Calculated properties

| Formula | Case | Functional | Remark | Smallest bond length d(Rh–Rh) [Å] | d_max(Rh–Rh) [Å] | Bond length between surface Rh and adsorbate S [Å] |
|---|---|---|---|---|---|---|
| clean Rh(111) | surface Rh atom (bonded to 9 Rh, and to S of the adsorbate; 0.1 Å above the adsorbate-free surface's top heavy atom) beside reacted H2S (split into S (on Rh) and 2 × H (on Rh)), coverage 1.01 per nm² | r2SCAN+rVV10 | other products may be lower | 2.63 | 2.75 | 2.22 |